DFT results

DFT-HSE06 gives Lu on Hf's site next to interstitial Li in monoclinic HfO2 in P21/c (charge +1, spin 1/2, about C1 symmetry, nucleus: O with 3 Hf at 2.04 to 2.17 Å, 2.72 Å from the atom with the most spin) a ¹⁷O isotropic hyperfine coupling constant of -11.6 MHz, a uniaxial hyperfine constant b of the oxygen-17 nucleus (A∥ = a + 2b) of -11.9 MHz, an eQV_zz/h at the ¹⁷O nucleus of -1.35 MHz, an asymmetry of the EFG tensor of 0.56, a Voronoi spin population of the atom of 0.068 electrons and a s-projected spin magnetization within the atom's PAW sphere of 0.002 electrons.

PBEsol on HSE06 geometries predicts that an interstitial N atom in wurtzite ZnO (charge 0, spin 1/2, about Cs symmetry, nucleus: O with 4 Zn at 1.95 to 1.99 Å, 3.75 Å from the atom with the most spin, mean of 2 alike) has a ¹⁷O isotropic hyperfine coupling constant of -4.56 MHz, a uniaxial hyperfine constant b of the oxygen-17 nucleus (A∥ = a + 2b) of -1.54 MHz, an eQV_zz/h at the ¹⁷O nucleus of 1.18 MHz and a Voronoi spin population of the atom of 0.009 electrons.

r2SCAN on HSE06 geometries gives an Ag dopant on an Al site in α-Al2O3 (charge +1, spin 1/2, about C1 symmetry, nucleus: O with 3 Al at 1.91 to 2.06 Å and 1 Ag at 2.00 Å, 2.0 Å from the atom with the most spin) (remark: in a test radical the isotropic part was over 25% off the all-electron value) a ¹⁷O isotropic hyperfine coupling constant of -14.4 MHz and a uniaxial hyperfine constant b of the oxygen-17 nucleus (A∥ = a + 2b) of -6.22 MHz.

DD-PBE0 on HSE06 geometries gives a F dopant on an O site neighboring a Ta dopant on a Hf site in HfZrO4 in Pc (polar orthorhombic phase, Hf and Zr in alternate (001) planes, charge -1, spin 1/2, on the O site with 2 Hf and 2 Zr at a mean 2.19 Å, about C1 symmetry, nucleus: O with 1 Hf at 2.09 Å, 1 Ta at 2.09 Å and 1 Zr at 2.13 Å, 2.09 Å from the atom with the most spin) (remark: this charge is never the stable one) a ¹⁷O isotropic hyperfine coupling constant of -9.48 MHz, a uniaxial hyperfine constant b of the oxygen-17 nucleus (A∥ = a + 2b) of -5.90 MHz, an eQV_zz/h at the ¹⁷O nucleus of 2.51 MHz and a Voronoi spin population of the atom of 0.067 electrons.

r2SCAN on HSE06 geometries gives a Ge dopant on a Hf site in zircon-type HfSiO4 (charge +1, spin 1/2, about C1 symmetry, nucleus: O with 1 Si at 1.68 Å, 1 Ge at 1.93 Å and 1 Hf at 2.37 Å, 2.62 Å from the atom with the most spin) (remark: in a test radical the isotropic part was over 25% off the all-electron value) a ¹⁷O isotropic hyperfine coupling constant of -6.30 MHz and a uniaxial hyperfine constant b of the oxygen-17 nucleus (A∥ = a + 2b) of -3.85 MHz.

PBEsol on HSE06 geometries gives a Sb dopant on a La site in hexagonal La2O3 (charge +1, spin 1/2, about C3v symmetry, nucleus: O with 1 Sb at 1.99 Å and 3 La at 2.44 to 2.45 Å, 1.99 Å from the atom with the most spin) (remark: this charge is never the stable one) a ¹⁷O isotropic hyperfine coupling constant of 2.35 MHz, a uniaxial hyperfine constant b of the oxygen-17 nucleus (A∥ = a + 2b) of -0.62 MHz, an eQV_zz/h at the ¹⁷O nucleus of -3.86 MHz and a Voronoi spin population of the atom of 0.000 electrons.

DFT-HSE06 predicts that a Ga dopant on a Si site neighboring a S dopant on an O site in low quartz (SiO2) (charge 0, spin 1/2, about C1 symmetry, nucleus: O with 2 Si at 1.59 to 1.62 Å, 3.02 Å from the atom with the most spin) has a ¹⁷O isotropic hyperfine coupling constant of -2.71 MHz, a uniaxial hyperfine constant b of the oxygen-17 nucleus (A∥ = a + 2b) of -4.72 MHz, an eQV_zz/h at the ¹⁷O nucleus of -5.34 MHz, an asymmetry of the EFG tensor of 0.28, a Voronoi spin population of the atom of 0.026 electrons and a s-projected spin magnetization within the atom's PAW sphere of 0.001 electrons.

DD-PBE0 on HSE06 geometries gives an Al dopant on a Si site neighboring an interstitial H atom in ZrSiO4 in I41/amd (charge -1, spin 1/2, about C1 symmetry, nucleus: O with 1 Si at 1.61 Å and 2 Zr at 2.17 to 2.19 Å, 2.17 Å from the atom with the most spin) (remark: this charge is never the stable one) a ¹⁷O isotropic hyperfine coupling constant of 4.89 MHz, a uniaxial hyperfine constant b of the oxygen-17 nucleus (A∥ = a + 2b) of -2.15 MHz and a Voronoi spin population of the atom of 0.043 electrons.